Simulation summary

TaNbAs2 (Imm2), (103) surface by r²SCAN+rVV10 -> surface energy γ 2.32 J/m²
ordered Cu$_{2}$Se$_{2.5}$S$_{0.5}$(101) (Pmmn, orthorhombic) by DFT-r2SCAN -> surface energy γ 0.34 J/m²
HgZn2 (Cmcm), (010) surface by r²SCAN+rVV10 -> surface energy γ 0.82 J/m²
Sc2WB6 (P63/mmc), (11-22) surface by DFT-r2SCAN -> surface energy γ 2.80 J/m²
KSn2Br5 (I4/mcm), (110) surface by r²SCAN+rVV10 -> surface energy γ 0.24 J/m²
Sc2Ti2MoIn (P4/mmm), (110) surface by DFT-PBEsol -> surface energy γ 1.56 J/m²
Ag2 Ge2 S1 Sb2 Se5(010) (Pc, monoclinic) by DFT-r2SCAN -> surface energy γ 0.21 J/m²
Ge2 Pt1(110) (Fm-3m, cubic) by DFT-r2SCAN -> surface energy γ 0.78 J/m²
Te1 Zn1(10-11) (P6$_{4}$22, hexagonal) by r²SCAN+rVV10 -> surface energy γ 0.47 J/m²; vs measured: Te1 Zn1 (F-43m): surface energy = 0.56 J/m² ((110) face, fracture energy, fracture experiments)
Ge4 Ni3 Zn3(111) (Im-3m, cubic), no spin by DFT-r2SCAN -> surface energy γ 1.08 J/m²
B3 La1 O6(10-10) (P6$_{3}$, hexagonal) by DFT-r2SCAN -> surface energy γ 0.38 J/m²
ordered Zr$_{0.75}$Ti$_{0.25}$O$_{2}$(110) (I-42m, tetragonal) by DFT-r2SCAN -> surface energy γ 1.58 J/m²
Ga1 Ge2 Mn3 Ti3(0001) (P-62m, hexagonal) by DFT-r2SCAN -> surface energy γ 1.96 J/m²
Sc2 Se1 Te2(0001) (R-3m, rhombohedral) by r²SCAN+rVV10 -> surface energy γ 0.16 J/m²
Bi2Ti2O7 (Fd-3m), (411) surface by DFT-r2SCAN (remark: perhaps lowered by a distortion) -> surface energy γ 0.97 J/m²
Cu1 P3 Si2(10-11) (P3$_{1}$, trigonal) by r²SCAN+rVV10 (remark: may be polar) -> surface energy γ 1.24 J/m²
Be1 Cu1(110) (P2$_{1}$3, cubic) by DFT-r2SCAN -> surface energy γ 1.98 J/m²
Li2Cd3SiTe6 (P1), (111) surface by DFT-r2SCAN -> surface energy γ 0.23 J/m²
Bi12TiO20 (I23), (310) surface by DFT-r2SCAN -> surface energy γ 0.53 J/m²
Tc5Si3 (I4/mcm), (101) surface by DFT-r2SCAN -> surface energy γ 2.15 J/m²
W5B2C4 (P63/mmc), (10-10) surface by DFT-r2SCAN -> surface energy γ 3.76 J/m²
TaCrGe (P-62m), (20-21) surface by DFT-r2SCAN -> surface energy γ 2.00 J/m²
MgZr7O15 (P-1), (-311) surface by DFT-r2SCAN -> surface energy γ 1.09 J/m²
Mo1 N6 V5(11-22) (P-62m, hexagonal) by DFT-r2SCAN -> surface energy γ 3.11 J/m²
As2 Cl2 Zn1(11-20) (R-3m, rhombohedral) by r²SCAN+rVV10 -> surface energy γ 0.56 J/m²
B1 Pt2(10-11) (P6$_{3}$/mmc, hexagonal) by DFT-r2SCAN -> surface energy γ 1.26 J/m²
ordered W$_{0.5}$Mo$_{0.5}$B$_{4}$(10-11) (P-6m2, hexagonal) by DFT-r2SCAN -> surface energy γ 3.01 J/m²
Sc3ReOs2Ge2B (Amm2), (011) surface by DFT-r2SCAN -> surface energy γ 1.99 J/m²
Mo1 S2 Se2 W1(11-28) (P-6m2, hexagonal) by r²SCAN+rVV10 -> surface energy γ 1.48 J/m²
Br6 Ge1 Hf1(11-26) (R3, rhombohedral) by DFT-r2SCAN -> surface energy γ 0.09 J/m²
Br1 F1 Sn1(011) (P2$_{1}$2$_{1}$2$_{1}$, orthorhombic) by DFT-r2SCAN -> surface energy γ 0.15 J/m²
Cd1 Li8 Mg3 Si4 Te16(101) (P-4, tetragonal) by DFT-r2SCAN -> surface energy γ 0.40 J/m²